First-principles data

Within r2SCAN molecular dynamics, the recoil ejection of Br from the surface of H-passivated Si(111) (one H per top-layer Si) after substitution of Br for H at 0.9 nm⁻² (primary knock-on atom Br in the topmost position, 1 Br–Si bond to the slab, directed along the normal toward vacuum, 1.15 nm² cell, 0 K) (remark: not checked against measurements) is found to have an estimated outward kinetic energy of the ejected Br atom after a recoil of 4.775 eV of 0.20 eV and an estimated outward kinetic energy of the ejected Br atom after a recoil of 5.467 eV of 1.04 eV.
Within r2SCAN molecular dynamics, the recoil ejection of Br from the surface of pristine Mo(110) after an uptake of 4.8 Br atoms nm⁻² (outermost Br atom with 3 Br-Mo bonds to the surface, recoil along the outward surface normal, 0.84 nm² cell, 0 K) (remark: not checked against measurements) is found to have an estimated outward kinetic energy of the ejected Br atom after a recoil of 6.025 eV of 1.83 eV.
Within r2SCAN molecular dynamics, the recoil ejection of Br from the surface of pristine Cu(111) after an uptake of 4.6 Br atoms nm⁻² (Br atom 0.01 Å below the topmost atom, with 3 Br-Cu bonds to the surface, recoil along the outward surface normal, 0.66 nm² cell, 0 K) (remark: not checked against measurements) is found to have an estimated outward kinetic energy of the ejected Br atom after a recoil of 3.613 eV of 0.17 eV and an estimated outward kinetic energy of the ejected Br atom after a recoil of 4.843 eV of 1.44 eV.